Calculated properties

Within PET-MAD-S 1.6 (machine-learned potential), tetragonal Al2CuV (P4/mmm, #123) is found to have an atomic volume of 13 Å³/atom.
Within PBEsol, tetragonal GaInCu2S4 (I-42m, #121) (remark: doubtful: the gap is so narrow that the bands may be inverted) is found to have a directional harmonic mean hole mass ⟨1/mh*⟩⁻¹ of 0.178 mₑ.